{"formula": "amorphous TiO2 with 4.1 OH per nm²", "case": "reaction O-[C4H12NSi]* + MoO2Cl2 → O-MoOCl2(O[C4H12NSi])* at a full inhibitor layer of bis(dimethylamino)dimethylsilane (bound by SiMe2(NMe2)2 + H* → SiC4H12N* + C2H7N; 2.0 per nm²), 1.46 nm² cell", "xc": "HSE06-D3(BJ)//r2SCAN+rVV10", "remark": "not checked against measurements; one patch of a glass that a learned potential made", "ΔETS (vs. separated reactants) [eV]": -0.34, "activation energy Ea referenced to the adsorbed state [eV]": 0.94, "reaction energy to the adsorbed products, relative to the separated reactants [eV]": -1.19}